According to DFT-r2SCAN, ZrTa2 in I4/mmm has a net magnetization of 0.00 μB per atom.

According to DFT-r2SCAN, B20 NiSi in P213 has a net magnetization of 0.00 μB per atom.